Computed values

Formula & Case & Functional & Remark & IR intensity per cell with the field normal to the surface [km/mol] \\
\hline
clean Si(001)-2×1 & band of the Si-Si stretch of Si bonded to two Cl and two Si (mixed with the motion of the slab's own bonds; the lower in wavenumber of 2 such; one mode per cell) at the reacting site after the step SiCl2(g) → SiCl2* (at the two atoms of one dimer (bare Si and bare Si)), 2.4 nm² cell & rev-vdW-DF2 & not checked against measurements; the product may have lower forms; less sure, as it couples to atoms that were held & 0.5 \\
(101) surface of α-cristobalite SiO2 with 4.9 Q³ silanols/nm² & band of the skeletal bend at C bonded to Mo and O (mixed with the skeletal bend at Mo bonded to five C and O; the 2nd highest in wavenumber of 4 such; 3 modes per cell) at the reacting site after the step Mo(CO)6 → Mo(CO)5* + CO, 1.6 nm² cell & PBEsol & not checked against measurements; the product may have lower forms & 0.1 \\